DFT results

Within HSE06, Nd2Ti3O9 (space group No. 12) (remark: 4f levels left out) is found to have a calculated energy band gap of 3.92 eV.

Within DD-r2SCANH with spin-orbit coupling, NaSb(CO3)2 (space group No. 148) is found to have a calculated energy band gap of 5.59 eV.

Li2TiO3 (space group No. 44) was studied in HSE06, where its calculated energy band gap equals 4.22 eV.

Within HSE06, Rb3TbF6 (space group No. 87) (remark: 4f levels left out) is found to have a calculated energy band gap of 8.05 eV.

NaBF4 (space group I-42m) was studied in r²SCAN, where its calculated energy band gap equals 8.95 eV.

Ga2Te11(NH2)2 (space group P1) was studied in HSE06+D3, where its calculated energy band gap equals 1.16 eV.

HgIn2S4 (space group No. 82) was studied in DD-r2SCANH with spin-orbit coupling, where its calculated energy band gap equals 2.44 eV. Experiment gives HgIn2S4 (spinel, Fd-3m) a band gap of 2.0 eV (300 K, direct, optical).

Within rev-vdW-DF2, Cs2Au2Cl5 (space group No. 65) is found to have a calculated energy band gap of 0.00 eV.

Within HSE06, Bi2ZnPdO6 (space group No. 15) is found to have a calculated energy band gap of 1.79 eV.

Within HSE06, LiTlO (space group R-3m) is found to have a calculated energy band gap of 1.94 eV.

KVBr6 (space group No. 15) was studied in r²SCAN, where its calculated energy band gap equals 0.50 eV.

SrAg2 (space group No. 191) was studied in r²SCAN, where its calculated energy band gap equals 0.00 eV.